First-principles data

formula & system & functional & remark & (+2/0) charge transition level above the VBM of amorphous InGaZnO4 [eV] \\
\hline
O vacancy with 2 added H near the a-SiO2/a-InGaZnO4 interface (model 2) & a-SiO2 side of interface 2, d = 5.7 Å & HISS & one site in one model; a metastable level in HSE06; the same calculation in HSE06 missed its lab check & 1.92 \\